Ta-substituted rutile GeO2 (P42/mnm) ([Ta] = 7.5×10²⁰ cm⁻³, 2.08% of Ge sites), periodically doped with neutral impurities, r2SCAN cell parameters from before doping, excluding SOC / TASK on r²SCAN geometries (remark: not checked against measurements) / theoretical mean energy of the majority-spin Ta d level in the gap (above the valence band edge): 3.39 eV / theoretical bottom of the majority-spin Ta d level in the gap (above the valence band edge): 3.38 eV / theoretical top of the majority-spin Ta d level in the gap (above the valence band edge): 3.39 eV / filling of the majority-spin Ta d level in the gap: 96 % / share on Ta of the majority-spin Ta d level in the gap: 77 %